Calculated properties

| crystal | space group | system | functional | result | measured |
|---|---|---|---|---|---|
| aluminum(III) oxide | R3m | +1.2% isotropic strain within the (10-10) plane | HSE06 | lattice parameter c 17.52 Å; mass per unit volume 3.708 g/cm³; average nearest-neighbor distance ⟨dNN⟩ 1.861 Å; minimum distance from O to its nearest neighbors 1.734 Å; longest O bond length in the first coordination shell 2.005 Å; lattice strain Δd/d0 of the (10-10) planes -0.984 % | unstrained Al2O3 (R-3c): density 3.9 g/cm³ (Dupont fibre) |
| KMgAsCl6 | P312 | - | GGA-PBEsol | single-crystal elastic constant C33 16.50 GPa; single-crystal elastic constant C44 7.18 GPa; ν_VRH 0.306; polycrystalline longitudinal sound velocity 3.459 km/s; transverse acoustic velocity vT in polycrystalline form 1.828 km/s; ΘD (elastic) 201.0 K | - |